Simulation summary

compound  space group  system  functional  calculated energy band gap [eV]  measured
In₇Te₁₀  R32  -2.4% biaxial strain in the (11-20) plane  PBEsol  0.8  -
In2S3  P61  on the lattice of In2Se3  HSE06@PBE  2.6  unstrained In2S3 (β, I41/amd): band gap 2.1 eV (indirect)
antifluorite Na₂O  -  +2.4% biaxial strain in the (110) plane, other dimensions held  HSE06@PBE  3.3  -
HfZrMo₄N₆  P312  +1% biaxial strain in the (0001) plane, other dimensions held  r2SCAN  0.0  -